Computed values

SnPt₂Sr₅ (#69), Ni incorporated on the Pt sublattice (NiPt), 1 in 8 by PET-OMat-S (machine-learned potential) -> substitution energy E_sub 1.92 eV
NaO₄I (#15), Li incorporated on the Na sublattice (LiNa), 1 in 4 by PET-OMAD-S (machine-learned potential) -> substitution energy E_sub 0.19 eV
CoRuV₆ (#200), Ir incorporated on the Co sublattice (Ir_Co), 1 in 4 by HSE06 -> substitution energy E_sub -2.44 eV
TaIrSi (P21/m), Zn substituting for Si (next to 5 Ir and 4 Ta), 1 in 12 by HSE06 (remark: doubtful: it includes the strain energy of another functional's geometry) -> substitution energy E_sub 2.21 eV
PtRuHfSi₂ (#119), Co incorporated on the Pt sublattice (CoPt), 1 in 5 by HSE06 -> substitution energy E_sub 0.79 eV
Hf3Rh2PdGaAl2 (Cm), Co substituting for Rh, 1 in 6 by HSE06 -> substitution energy E_sub 1.92 eV
TaNb3Al12 (P2/m), Ni substituting for Al (site 1 of 6), 1 in 24 by optB86b-vdW (remark: doubtful: it includes the strain energy of another functional's geometry) -> substitution energy E_sub 0.97 eV
AgUBa₃S₆ (#167), Zn incorporated on the Ag sublattice (ZnAg), 1 in 4 by MACE-MPA-0 (machine-learned potential) -> substitution energy E_sub 0.09 eV
AlCr₆P (#200), Se incorporated on the P sublattice (SeP), 1 in 4 by HSE06 -> substitution energy E_sub 2.18 eV
La₆GeTe₅ (#12), Se incorporated on the Te sublattice (SeTe) (site 3 of 3), 1 in 15 by PBEsol -> substitution energy E_sub -0.63 eV
Co₂CaSiGe (#107), Sn incorporated on the Si sublattice (SnSi), 1 in 5 by PBEsol -> substitution energy E_sub 1.45 eV
C15 Co₂Ti (#227), Nb incorporated on the Co sublattice (NbCo), 1 in 16 by r2SCAN -> substitution energy E_sub 0.54 eV